Q: What does harmonic transition-state theory on RPBE//rev-vdW-DF2 give for the reaction Al(CH3)2Cl2* → Al(CH3)2Cl* + Cl* on Al-terminated Al3Ti(110) (remark: an adsorbate has partly split; the saddle is mainly another motion than the bond's breaking)?
A: The log10 of the backward rate constant in s⁻¹ (300 °C, per site at unit coverages) is 10.3.

Q: What does transition-state theory on r²SCAN+rVV10 give for SiH3Cl adsorbed on amorphous Al2O3 surface with an OH density of 7.2 nm⁻² (1.11 nm² cell) (remark: not checked against measurements; includes a surface proton's move; one patch of a glass that a learned potential made; the slab has a lower form)?
A: The Arrhenius activation energy of molecular desorption (250 °C) is 0.91 eV, the log10 of the prefactor of molecular desorption in s⁻¹ (250 °C) is 17.0, the log10 of the rate constant of molecular desorption in s⁻¹ (150 °C) is 6.2, the log10 of the rate constant of molecular desorption in s⁻¹ (250 °C) is 8.3, the log10 of the rate constant of molecular desorption in s⁻¹ (350 °C) is 9.6 and the log10 of the rate constant of molecular desorption in s⁻¹ (450 °C) is 10.6.